C_Ta defect 4.2 Å beneath the Si-terminated (10-12) surface of TaSi2, C relaxes off the site by r2SCAN+rVV10 on rescaled rev-vdW-DF2 geometries (remark: the same calculation in rev-vdW-DF2 missed its lab check on pure metals; a host atom moved far off its site; metastable, as the impurity lies lower away from the site) => substitution energy (C taken from gaseous CH4 minus 2 H2, Ta returned to solid Ta) 6.94 eV